Simulation summary

| Formula | Space group | System | Theory | Density of states within about 0.4 eV of the Fermi level [states/eV per atom] | Spin polarisation near the Fermi level [%] | Net spin moment of the cell [μB] | Largest spin moment on one atom [μB] |
|---|---|---|---|---|---|---|---|
| Fe₆Co₃Pt₂Ni | P4mm, tetragonal | substitutional Ir impurity at the Co site (14-fold site), x_Ir = 16.7% | MS-B86bl | 0.707 | -47.93 | 47.32 | 3.087 |